{"compound": "clean θ-TaN(0001) slab terminated in Ta", "system": "ordered monolayer of the carboxylic acid C11H5F17O2 (R-COOH → RCOO* + ½ H2, R = 1H,1H,2H,2H-perfluorodecyl), 3.36 molecules per nm², 1 per cell", "method": "rev-vdW-DF2", "remark": "a carboxylate has bent over, and binds through its carbon too", "gauche defect count of the molecular tails [per cell]": 0, "average number of molecule–surface bonds [per molecule]": 9, "mean molecule–substrate oxygen–tantalum bond distance [angstrom]": 2.25, "mean molecule–substrate carbon–tantalum bond distance [angstrom]": 2.46}